Ta2Pb (#139); optB88-vdW; elastic Debye temperature: 255.8 K
Sc3AlC (#194); HSE12; density of states within about 0.2 eV of the Fermi level: 0.109 states/eV per atom
Nb3CuAu2Zn6 (Cmmm); r2SCAN (remark: without LO-TO splitting); top optical phonon: 236 cm-1
CuAlF5 (#71); HSE06; calculated band gap: 4.3 eV